Computed values

1. OH-functionalized amorphous Ta₂O₅ at 4.7 OH/nm², etch step *Ta + *OH + HCl(g) + H2O(g) → *Ta-Cl + H2O(g) + H2O(g) (HCl turning OH into H2O, with H2O as the proton's relay), initial Ta coordination: O at 1.90, O at 1.90, O at 1.90, O at 2.04, O at 2.09, O at 2.10 Å, lateral cell area 1.27 nm²: r2SCAN+rVV10 (remark: one patch of a glass that a learned potential made; the saddle covers only a later part of the step; the surface is metastable, as it has a lower form) Ta-Cl distance at the transition state (a bond that the reaction forms) 3.09 Å, O-H distance at the TS (shorter of the two bonds formed) 1.00 Å, O-H distance at the TS (longer of the two bonds formed) 1.05 Å, chlorine–hydrogen separation in the transition state for the bond that breaks 2.00 Å, oxygen–hydrogen separation in the transition state for the bond that breaks 1.44 Å, oxygen–tantalum separation in the transition state for the bond that breaks 2.17 Å